When Hg2Mg2Se3Te in P3m1 (-1% biaxial strain parallel to (0001)) is calculated with SevenNet-l3i5+D3(BJ) (machine-learned potential), the energy relative to the unstrained cell is 1.321 meV/atom and the mean in-plane stress, positive in tension is -0.724 GPa.